Calculated properties

[DFT (r2SCAN)] monoclinic HfO2 (space group P21/c), Cr on Hf's site, net spin 1 μB at charge +1 and 2 μB at charge 0 (remark: from an extrapolated curve; such values missed their lab check): Franck–Condon relaxation energy in charge state +1 after a vertical transition from charge state 0 = 0.81 eV, Huang-Rhys parameter for charge state +1, from the relaxed geometry of charge state 0 = 22